1. F-43m InSb containing 9.0×10²⁰ cm⁻³ of Si_Sb defects (6.25% of Sb sites), periodically repeated neutral impurity, at the pure host's r2SCAN+rVV10 lattice constants, SOC not included: r2SCAN (remark: not checked against measurements) doped-to-undoped band velocity ratio at the Fermi surface, corrected for supercell band folding 1, unfolded-band spectral weight at k_F 97 %, site-projected band weight on Si (Fermi surface) 3.4 %, site-projected band weight at the Fermi surface (replaced atom, before doping) 4.9 %
2. F-43m ZnSe containing 6.9×10²⁰ cm⁻³ of Br_Se defects (3.12% of Se sites), regularly spaced neutral dopants, constrained to the pristine r2SCAN cell, no SO coupling: LAK on r²SCAN geometries (remark: not checked against measurements) doped-to-undoped band velocity ratio at the Fermi surface, corrected for supercell band folding 0.98, unfolded-band spectral weight at k_F 95 %, site-projected band weight on Br (Fermi surface) 2.3 %, site-projected band weight at the Fermi surface (replaced atom, before doping) 1.7 %
3. C-substituted 2H-WS2 (P63/mmc, 2.08% of S replaced, N_C = 7.7×10²⁰ cm⁻³), layered bulk crystal, periodic neutral dopants, pristine r2SCAN+rVV10 cell, no SOC: TASK on r²SCAN+rVV10 geometries (remark: not checked against measurements) v/v_0 of the valence band, unfolded, at the energy one hole per dopant would reach 0.73, spectral weight remaining in the unfolded VB where the Fermi level would lie for one hole per dopant 77 %, carbon share of the valence band at the level one hole per dopant would reach 2.4 %, pre-doping valence-band weight on the substituted host atom at the energy reached by one hole per dopant 0.7 %
4. cubic SrTiO3 (Pm-3m) with Y on 3.7% of the Sr sites (6.2×10²⁰ cm⁻³), periodic array of neutral dopants, at the undoped r2SCAN lattice, no spin-orbit coupling: r2SCAN (remark: not checked against measurements; forms that distort the whole host were lower) doped-to-undoped band velocity ratio at the Fermi surface, corrected for supercell band folding 0.98, unfolded-band spectral weight at k_F 100 %, site-projected band weight on Y (Fermi surface) 0.2 %, site-projected band weight at the Fermi surface (replaced atom, before doping) 0.1 %
5. F-43m InP containing 3.1×10²⁰ cm⁻³ of Sb_P defects (1.56% of P sites), periodically repeated neutral impurity, at the pure host's r2SCAN+rVV10 lattice constants, SOC not included: LAK on r²SCAN geometries (remark: not checked against measurements) relative conduction band velocity at E_F assuming one electron per dopant (doped over undoped, with the dopant-array band-folding correction) 1, Bloch character of the unfolded conduction band at the filling level for one electron per dopant atom 98 %, Sb character of the conduction band at the Fermi level corresponding to one electron per dopant 0.3 %, projected weight of the undoped conduction band on the atom to be replaced, at the level one electron per dopant would reach 0.6 %
6. F-43m InSb containing 4.5×10²⁰ cm⁻³ of Ga_In defects (3.12% of In sites), periodically repeated neutral impurity, at the pure host's r2SCAN+rVV10 lattice constants, SOC not included: LAK on r²SCAN geometries (remark: not checked against measurements) relative conduction band velocity at E_F assuming one electron per dopant (doped over undoped, with the dopant-array band-folding correction) 1, Bloch character of the unfolded conduction band at the filling level for one electron per dopant atom 99 %, Ga character of the conduction band at the Fermi level corresponding to one electron per dopant 3.0 %, projected weight of the undoped conduction band on the atom to be replaced, at the level one electron per dopant would reach 1.7 %
7. InGaZnO4 (R3m) with Ta on 11.1% of the Ga sites (1.4×10²¹ cm⁻³), crystal with Ga and Zn in separate layers, periodic array of neutral dopants, at the undoped r2SCAN lattice, site symmetry m, no spin-orbit coupling: LAK on r²SCAN geometries (remark: not checked against measurements; another form is close in energy, and other methods may prefer it) doped-to-undoped band velocity ratio at the Fermi surface, corrected for supercell band folding 0.98, unfolded-band spectral weight at k_F 94 %, site-projected band weight on Ta (Fermi surface) 2.8 %, site-projected band weight at the Fermi surface (replaced atom, before doping) 2.0 %
8. AlAs (F-43m) with C on 3.12% of the Al sites (6.8×10²⁰ cm⁻³), periodic array of neutral dopants, at the undoped r2SCAN lattice, no spin-orbit coupling: HSE06 on r²SCAN geometries (remark: not checked against measurements) relative conduction band velocity at E_F assuming one electron per dopant (doped over undoped, with the dopant-array band-folding correction) 0.80, Bloch character of the unfolded conduction band at the filling level for one electron per dopant atom 67 %, C character of the conduction band at the Fermi level corresponding to one electron per dopant 11 %, projected weight of the undoped conduction band on the atom to be replaced, at the level one electron per dopant would reach 1.8 %
9. MgZnO2(Pmc21):Ge_Zn 12.5%, 2.6×10²¹ cm⁻³, ordered alloy, periodic neutral dopants, undoped r2SCAN lattice, site symmetry m, no SOC: TASK on r²SCAN geometries (remark: not checked against measurements; the host is distorted throughout the cell; another form is close in energy, and other methods may prefer it) relative conduction band velocity at E_F assuming one electron per dopant (doped over undoped, with the dopant-array band-folding correction) 0.81, Bloch character of the unfolded conduction band at the filling level for one electron per dopant atom 79 %, Ge character of the conduction band at the Fermi level corresponding to one electron per dopant 6.8 %, projected weight of the undoped conduction band on the atom to be replaced, at the level one electron per dopant would reach 4.3 %
10. Ge-doped γ-InSe (space group R3m), 2% Ge on the In sublattice, 3.4×10²⁰ cm⁻³, layered bulk, q = 0 dopants in a periodic supercell, site adjacent to 3 Se and 1 In on the +z side of its layer, cell fixed at the host r2SCAN+rVV10 lattice, dopant site 3m, spin-orbit coupling not included: TASK on r²SCAN+rVV10 geometries (remark: not checked against measurements; another form is close in energy, and other methods may prefer it) relative conduction band velocity at E_F assuming one electron per dopant (doped over undoped, with the dopant-array band-folding correction) 0.96, Bloch character of the unfolded conduction band at the filling level for one electron per dopant atom 96 %, Ge character of the conduction band at the Fermi level corresponding to one electron per dopant 1.4 %, projected weight of the undoped conduction band on the atom to be replaced, at the level one electron per dopant would reach 0.8 %
11. MgZnO2(Pmc21):Ge_Mg 6.25%, 1.3×10²¹ cm⁻³, ordered alloy phase, periodic dopants in the neutral charge state, undoped r2SCAN lattice vectors, spin-orbit effects omitted: HSE06 on r²SCAN geometries (remark: not checked against measurements) relative conduction band velocity at E_F assuming one electron per dopant (doped over undoped, with the dopant-array band-folding correction) 0.87, Bloch character of the unfolded conduction band at the filling level for one electron per dopant atom 80 %, Ge character of the conduction band at the Fermi level corresponding to one electron per dopant 4.3 %, projected weight of the undoped conduction band on the atom to be replaced, at the level one electron per dopant would reach 0.6 %
12. Ge-doped cubic BN (F-43m) with 1.56% of the N sites substituted (1.3×10²¹ cm⁻³), ordered neutral dopants, r2SCAN lattice parameters of the pristine host, site symmetry 3m, spin-orbit coupling neglected: LAK on r²SCAN geometries (remark: not checked against measurements; another form is close in energy, and other methods may prefer it) v/v_0 of the valence band, unfolded, at the energy one hole per dopant would reach 0.84, spectral weight remaining in the unfolded VB where the Fermi level would lie for one hole per dopant 83 %, germanium share of the valence band at the level one hole per dopant would reach 1.1 %, pre-doping valence-band weight on the substituted host atom at the energy reached by one hole per dopant 1.3 %